DFT results

Calculations on vacancy-compensated Mg-doped Pca2₁ HfO$_{2}$, Mg on 6.25% of cation sites and vacancies on 3.12% of O sites (clamped to the polar phase's (111) plane at +2% biaxial strain, in its own lowest orientation, one quasi-random Hf30Mg2O62 cell) with DFT (LDA) (remark: not checked against measurements) yield a calculated energy band gap (counting any defect levels) of 4.00 eV. With HSE06 on r2SCAN geometries, we obtain for a Ga atom (bonded to 4 O; 3.92 Å from the defect) at an O vacancy with one H 3.9 Å away (charge +1; as H on metal; the missing O was bonded to 3 Ga; the metals nearest to the vacant site are Ga at 1.8 Å, Ga at 2.1 Å, Ga at 2.4 Å, Ga at 2.9 Å and Ga at 3.2 Å) in amorphous ternary oxide containing gallium and zinc in a mole ratio of 5 to 1 (remark: such values missed their lab check; a learned potential made the glass) a ⁷¹Ga quadrupole coupling C_Q (eQV_zz/h) of -20.5 MHz. With HSE06 ΔSCF on r2SCAN geometries, we obtain for an In atom (neighbours O at 2.09, 2.19, 2.21, 2.22 and 2.29 Å; H at 1.87 Å; nearest metal In at 3.02 Å; 1.87 Å from the defect) at an O vacancy with one H 2.6 Å away (charge -1; as H on metal; the missing O was bonded to 4 In; the metals nearest to the vacant site are In at 1.8 Å, In at 2.1 Å, In at 2.3 Å, In at 3.0 Å and In at 3.9 Å) in glassy In$_{2}$O$_{3}$ (remark: not checked against measurements; a learned potential made the glass; it may ionize in a larger cell; metals trap two of the electrons, and in HSE06 such forms are almost never as stable as charge +1; without the cell's charged background, about 0.2 eV higher per unit of positive charge) a ΔE$_{B}$(In 3d) with respect to the pristine-film In average of -0.28 eV. Calculations on the strontium–lithium complex (Sr$_\text{Hf}$–Li$_\text{i}$) in monoclinic HfO$_{2}$ (space group P2$_{1}$/c) (charge 0, spin 1/2, about C1 symmetry, nucleus: Hf with 7 O at 2.02 to 2.70 Å and 1 Li at 2.57 Å, 2.7 Å from the atom with the most spin) with DFT-HSE06 (remark: this charge is never the stable one; the isotropic part lacks core polarization) yield a ¹⁷⁷Hf A-tensor eigenvalue of smallest magnitude of -15.2 MHz, a principal component of A(¹⁷⁷Hf) with the second-largest magnitude of -15.8 MHz and a principal component of A(¹⁷⁷Hf) with the largest absolute value of -16.7 MHz.